When the recoil ejection of H from the surface of hydrogen-terminated silicon (110) surface with one H on each topmost atom (θ = 50° from the outward normal, φ random over open azimuths, highest atom H bound to the surface by 1 H-Si bond, ER = 4.133 eV, 1.25 nm² cell, T = 0 K, one trajectory) is calculated with r²SCAN molecular dynamics, the kinetic energy of H along the surface normal at t = 3.42 fs is 0.77 eV, the kinetic energy of H along the surface normal at t = 10.81 fs is 0.06 eV, the kinetic energy of H along the surface normal at t = 30.18 fs is 0.04 eV, the kinetic energy of H along the surface normal at t = 50.49 fs is 0.02 eV and the kinetic energy of H along the surface normal at t = 79.04 fs is 0.01 eV.

We ran r²SCAN molecular dynamics on the recoil ejection of H from the surface of H/Si0.5Ge0.5(100)-(2×1) (1 H per dimer atom) + HCl (0.8 nm⁻²) (single recoil event of 3.327 eV, H knocked outward at 0° to the surface normal, starting 0.41 Å below the highest atom, 1 H-Ge bond to the substrate, 1.22 nm² supercell at 0 K) and found that its kinetic energy of H along the surface normal at t = 2.26 fs is 2.31 eV, its kinetic energy of H along the surface normal at t = 5.26 fs is 1.01 eV, its kinetic energy of H along the surface normal at t = 9.74 fs is 0.46 eV and its kinetic energy of H along the surface normal at t = 16.1 fs is 0.23 eV.